Calculated properties

According to GFN1-xTB (tight binding), rhombohedral Ti4C3N (space group R-3m) (biaxial ε_∥ = -0.75%, (0001) plane) has an energy relative to the unstrained structure of 1.548 meV atom⁻¹ and an average in-plane stress (tensile positive) of -3.680 GPa.
According to GFN1-xTB (tight binding), Ga2PAs (space group Cm) (+1.2% biaxial strain in the (010) plane) has an energy relative to the unstrained structure of 2.664 meV atom⁻¹ and an average in-plane stress (tensile positive) of 1.429 GPa.
At the DFT-PBE level, tetragonal ordered Sn0.5Ge0.25Si0.25 (space group P-4m2) (+1% uniaxial deformation along [110], cell otherwise fixed) shows an energy relative to the unstrained structure of 0.608 meV atom⁻¹ and a σ (uniaxial, tension positive) of 0.792 GPa.
At the DFT-PBEsol level, Cu2O (space group Pn-3m) (-1.5% biaxial strain in the (001) plane) shows an energy relative to the unstrained structure of 0.840 meV atom⁻¹ and an average in-plane stress (tensile positive) of -0.646 GPa.
According to MACE-MPA-0 (machine-learned potential), orthorhombic ordered Cd0.5Zn0.5S0.5Se0.5 (space group Pmm2) (biaxial ε_∥ = +2.25%, (100) plane) has an energy relative to the unstrained structure of 7.739 meV atom⁻¹ and an average in-plane stress (tensile positive) of 2.188 GPa.
According to PET-MAD-S 1.6+D3(BJ) (machine-learned potential), trigonal ordered In0.5Ga0.5Sb (space group P3m1) (uniaxial [1-100] strain of -1%) has an energy relative to the unstrained structure of 0.640 meV atom⁻¹ and a σ (uniaxial, tension positive) of -0.658 GPa.
According to PET-OMat-S+D3(BJ) (machine-learned potential), Se3As2S11 (space group P-1) (+1.6% uniaxial strain along [001]) has an energy relative to the unstrained structure of 0.478 meV atom⁻¹ and a σ (uniaxial, tension positive) of 0.406 GPa.
At the DFT-PBEsol level, orthorhombic ordered CsSn0.5Ge0.5Br1.5Cl1.5 (space group Pmmm) ((001)-plane biaxial strain: +3%, cell clamped out of plane) (remark: doubtful) shows an energy relative to the unstrained structure of 10.35 meV atom⁻¹.
According to PBE+D3(BJ), trigonal ordered W0.5Mo0.5SSe (space group P3m1) (biaxial ε_∥ = -2.4%, (0001) plane) has an energy relative to the unstrained structure of 18.07 meV atom⁻¹ and an average in-plane stress (tensile positive) of -6.777 GPa.
At the PET-OMAD-S (machine-learned potential) level, trigonal Ti2HfCN2 (space group P3m1) (uniaxial [0001] strain of +2%) shows an energy relative to the unstrained structure of 4.351 meV atom⁻¹ and a σ (uniaxial, tension positive) of 6.911 GPa.
At the MACE-MPA-0 (machine-learned potential) level, Ti8BiO7 (space group Cmmm) (+1.2% biaxial strain in the (001) plane) shows an energy relative to the unstrained structure of 1.973 meV atom⁻¹ and an average in-plane stress (tensile positive) of 2.054 GPa.
According to DFT-PBEsol, ilmenite-type MnGeO3 (biaxial ε_∥ = +2.4%, (0001) plane) (remark: doubtful) has an energy relative to the unstrained structure of 12.70 meV atom⁻¹.
At the PET-OMAD-S (machine-learned potential) level, trigonal InGa3Al2N6 (space group P3m1) (biaxial ε_∥ = +0.75%, (0001) plane) shows an energy relative to the unstrained structure of 1.504 meV atom⁻¹ and an average in-plane stress (tensile positive) of 2.710 GPa.
At the PBE+D3(BJ) level, monoclinic ordered Sn0.5Ge0.5Sb2Te4 (space group Cm) (biaxial ε_∥ = -0.5%, (100) plane) shows an energy relative to the unstrained structure of 0.345 meV atom⁻¹ and an average in-plane stress (tensile positive) of -0.360 GPa.
At the DFT-PBEsol level, rhombohedral ordered PbS0.75Se0.25 (space group R-3m) (biaxial ε_∥ = -2%, (0001) plane) shows an energy relative to the unstrained structure of 5.375 meV atom⁻¹ and an average in-plane stress (tensile positive) of -1.611 GPa.
According to PW91, tetragonal Y4Pd4AlBi (space group P4/m) (uniaxial [100] strain of +1.5%) (remark: doubtful) has an energy relative to the unstrained structure of 1.380 meV atom⁻¹.
At the DFT-PBEsol level, tetragonal CsInCl4 (space group P42/nmc) ((001)-plane biaxial strain: -2.25%, cell clamped out of plane) shows an energy relative to the unstrained structure of 3.019 meV atom⁻¹ and an average in-plane stress (tensile positive) of -0.511 GPa.
At the DFT-PBE level, tetragonal InHF2 (space group P4/mmm) (biaxial ε_∥ = -1.5%, (001) plane) shows an energy relative to the unstrained structure of 5.739 meV atom⁻¹ and an average in-plane stress (tensile positive) of -3.683 GPa.
According to DFT-PBE, GaTaO4 (space group Cmc21) (+2% biaxial strain in the (010) plane, other dimensions held) has an energy relative to the unstrained structure of 7.562 meV atom⁻¹ and an average in-plane stress (tensile positive) of 4.848 GPa.
At the PET-OMAD-S (machine-learned potential) level, B2 MgAg (space group Pm-3m) (-1.5% biaxial strain in the (001) plane) shows an energy relative to the unstrained structure of 1.106 meV atom⁻¹ and an average in-plane stress (tensile positive) of -0.649 GPa.
According to DFT-PBEsol, trigonal ordered Hg0.5Zn0.5S (space group P3m1) (uniaxial [11-20] strain of +1.5%) has an energy relative to the unstrained structure of 0.851 meV atom⁻¹ and a σ (uniaxial, tension positive) of 0.860 GPa.
At the DFT (LDA) level, rhombohedral Cd6Se5Te (space group R3) (uniaxial [0001] strain of +1%) shows an energy relative to the unstrained structure of 0.481 meV atom⁻¹ and a σ (uniaxial, tension positive) of 0.629 GPa.
At the PET-OMat-S+D3(BJ) (machine-learned potential) level, GeSi3O8 (space group C2) (-1% biaxial strain in the (100) plane) shows an energy relative to the unstrained structure of 0.405 meV atom⁻¹ and an average in-plane stress (tensile positive) of -0.470 GPa.
At the rigid-ion Morse (force field) level, orthorhombic ordered Zr0.5Ti0.5O2 (space group Cmmm) (uniaxial [001] strain of -1.5%) shows an energy relative to the unstrained structure of 2.833 meV atom⁻¹ and a σ (uniaxial, tension positive) of -5.233 GPa.